DFT results

Formula & Symmetry & Case & Method & Remark & Δρ⊥/ρ0 (orbital, averaged over three axes, Bλ = 100 T·nm) [%] & Δρ⊥/ρ0 (orbital, averaged over three axes, Bλ = 1000 T·nm) [%] & Longitudinal orbital MR (three-axis average, field × mean free path = 100 T nm) [%] & Longitudinal orbital MR (three-axis average, field × mean free path = 1000 T nm) [%] \\
\hline
BaCu6As2 & P4/mmm & r2SCAN structure & r²SCAN+SOC + Boltzmann transport with a constant mean free path & not checked against measurements & 1.2 & 31 & 0.45 & 7.6 \\
BaNi2Ge2 & I4/mmm & cell and coordinates from the r²SCAN meta-GGA & r²SCAN + Boltzmann transport with a constant mean free path & not checked against measurements & 0.93 & 25 & 0.36 & 5.9 \\
NaGe6As6 & C2/m & r2SCAN structure, axes b < c < a & r²SCAN + Boltzmann transport with a constant mean free path & not checked against measurements & 2.1 & 61 & 1.0 & 22 \\
In4PbBi3 & I4/mcm & cell and coordinates from the r²SCAN meta-GGA & LAK + Boltzmann transport with a constant mean free path & not checked against measurements; without dispersion, so weakly bound layers or chains may lie too far apart & 8.9 & 140 & 4.5 & 49 \\
Hf2Pd2In & P4/mbm & cell and coordinates from the r²SCAN meta-GGA & LAK + Boltzmann transport with a constant mean free path & not checked against measurements & 1.7 & 43 & 1.6 & 29 \\
Nb3Bi & Pm-3n & cell and coordinates from the r²SCAN meta-GGA & r²SCAN + Boltzmann transport with a constant mean free path & not checked against measurements & 7.0 & 120 & 2.8 & 31 \\
CsCl-type ScRh & - & cell and coordinates from the r²SCAN meta-GGA & HSE06 + Boltzmann transport with a constant mean free path & not checked against measurements & 2.7 & 63 & 0.28 & 2.4 \\
Li2Pt & P6/mmm & cell and coordinates from the r²SCAN meta-GGA & r²SCAN + Boltzmann transport with a constant mean free path & not checked against measurements; the lattice has imaginary phonons at 295 K in one or more functionals & 0.35 & 18 & 0.15 & 7.6 \\
Ta5Ga3 & I4/mcm & r2SCAN structure & PBEsol + Boltzmann transport with a constant mean free path & not checked against measurements & 3.8 & 66 & 1.8 & 26 \\
LaOsGe3 & I4mm & r2SCAN structure & r²SCAN + Boltzmann transport with a constant mean free path & not checked against measurements & 0.55 & 26 & 0.18 & 7.2 \\
Lu2Pd2In & P4/mbm & cell and coordinates from the r²SCAN meta-GGA & r²SCAN+SOC + Boltzmann transport with a constant mean free path & not checked against measurements & 4.4 & 74 & 0.79 & 9.5 \\
BaCd2 & Imma & r²SCAN geometry, a < b < c setting & PBEsol + Boltzmann transport with a constant mean free path & not checked against measurements & 4.8 & 96 & 2.2 & 28 \\
Nb3Si2 & P4/mbm & r2SCAN structure & LAK + Boltzmann transport with a constant mean free path & not checked against measurements & 1.9 & 37 & 0.83 & 12 \\
C36 NbZn2 & - & cell and coordinates from the r²SCAN meta-GGA & LAK + Boltzmann transport with a constant mean free path & not checked against measurements & 2.3 & 61 & 0.60 & 10 \\
LiYCu2P2 & P-3m1 & cell and coordinates from the r²SCAN meta-GGA & PBEsol + Boltzmann transport with a constant mean free path & not checked against measurements & 2.3 & 89 & 0.95 & 27 \\
LaNiPO & P4/nmm & cell and coordinates from the r²SCAN meta-GGA & r²SCAN+SOC + Boltzmann transport with a constant mean free path & not checked against measurements & 0.46 & 27 & 0.14 & 4.4 \\